r2SCAN+rVV10 gives PbGeTeSe [Pmn2₁, no. 31] an energy of formation of -0.33 eV/atom.